formula	functional	vertical distance across the interface [Å]
Re(0001) on zircon-type HfSiO4(101)	r²SCAN+rVV10	2.35
Ru(0001) on TiO2(101) (rutile structure)	r²SCAN+rVV10	1.76
Cu(111) on In2O3(110) (bixbyite structure)	r²SCAN+rVV10	1.87
Mo(110) on orthorhombic perovskite-type CaTiO3(001)	r²SCAN+rVV10	1.44